formula  symmetry  case  method  remark  NQCC of ⁶¹Ni [MHz]
alpha-Al2O3  R-3c  interstitial Ni, charge -1, spin 1/2, about C1 symmetry, nucleus: Ni with 3 O at 1.97 to 2.22 Å and 4 Al at 2.18 to 2.28 Å, part of the defect and with the most spin  DD-PBE0 on HSE06 geometries  not checked against measurements; this charge is never the stable one  26.0